Calculated properties

With r2SCAN, we obtain for monoclinic ordered NiGe0.5Si0.5 (P21/m) (remark: doubtful: it includes the strain energy of another functional's geometry) a ΔEf of -0.36 eV/atom.
With r2SCAN, we obtain for Ru2Rh (Cmcm) (-1% biaxial strain in the (100) plane) a calculated electronic band gap of 0.00 eV.
Calculations on tetragonal NaLaZr2O6 (I-42m) with MACE-MPA-0 (machine-learned potential) (remark: without LO-TO splitting) yield a highest Γ-point phonon frequency of 754 1/cm.
With SevenNet-0 (machine-learned potential), we obtain for orthorhombic Nb3VO8 (Cmmm) (remark: not the ground state) an atomic volume of 12.1 Å3/atom.
Calculations on monoclinic Ga2AlN3 (Cm) with PBEsol yield a reciprocal of the direction-averaged inverse hole effective mass of 0.615 m_0.
With LDA, we obtain for trigonal ordered SnSe0.5Te1.5 (P3m1) a DOS near EF (about ±0.2 eV) of 0.548 states/eV per atom.
With PBE, we obtain for D023 HfAl3 (I4/mmm) a DOS near EF (about ±0.2 eV) of 0.287 states/eV per atom.
Calculations on tetragonal strontium tin oxide (under an applied pressure of 7.5 GPa) with rigid-ion Morse (force field) yield an enthalpy with the Pm-3m phase taken as zero of -7.98 meV per atom.
With MACE-MPA-0 (machine-learned potential), we obtain for PtPdGeSi (Pmn21) an atomic volume of 15.7 Å3/atom.
With PBEsol, we obtain for tetragonal InGa2P2As (I-4m2) a G_VRH of 41.60 GPa, a VRH-averaged elastic modulus E of 104.8 GPa, a stiffness matrix element C11 of 135.3 GPa, a stiffness matrix element C12 of 27.77 GPa and a stiffness matrix element C13 of 53.90 GPa.
Calculations on CoNiO2 (R-3m) with revPBE yield a DOS near EF (about ±0.2 eV) of 0.652 states/eV per atom, an average vF of 1.286 10⁵ m/s, an electron spin polarization in an energy window around EF of -99.97 % and a largest local magnetic moment (spin contribution) of 2.388 μ_B.
In the lab, unstrained BeO (P63mc) shows a band gap of 10.6 eV. Calculations on wurtzite beryllium monoxide (P63mc) (biaxial ε∥ = -0.5%, (0001) plane) with PBE yield a calculated lowest direct band-gap energy E_dir of 7.740 eV.